(101)-oriented alpha-cristobalite SiO₂ with 4.9 Q3 Si-OH surface sites per nm², band of the symmetric C-H stretch of CH3 bonded to Al (one mode per cell) at the reacting site after the step O-SiMe3* + AlMe2(OiPr) → O-AlMe(OiPr)* + SiMe4 (earlier: SiMe3(NMe2) binds at O-H and loses NMe2 as HNMe2), 1.6 nm² cell by DFT (PBEsol) (remark: the product may have lower forms) -> mean length of the bonds involved in the stretch 1.105 Å